{"formula": "ordered BiAsS0.5Te2.5", "sg": "R3m, No. 160", "xc": "r²SCAN+rVV10", "harmonic mean of the directional hole effective masses [mₑ]": 0.315}
{"formula": "NiGaSn", "sg": "F-43m, No. 216", "xc": "r²SCAN", "elastic stiffness coefficient c44 [GPa]": 45.22, "ν_VRH": 0.317, "longitudinal acoustic velocity (polycrystalline average) [km/s]": 4.574, "shear sound speed (polycrystalline) [km/s]": 2.368, "Debye temperature (elastic) [K]": 305.7}
{"formula": "La3In2Ga", "sg": "P-3m1, No. 164", "xc": "HSE06", "elastic stiffness coefficient c33 [GPa]": 113.9, "elastic stiffness coefficient c44 [GPa]": 25.23, "ν_VRH": 0.274, "longitudinal acoustic velocity (polycrystalline average) [km/s]": 3.666, "shear sound speed (polycrystalline) [km/s]": 2.044, "Debye temperature (elastic) [K]": 219.1}
{"formula": "Al4P2AsSb", "sg": "I-4", "xc": "PBEsol", "remark": "without LO-TO splitting", "highest Γ-point phonon frequency [cm⁻¹]": 420}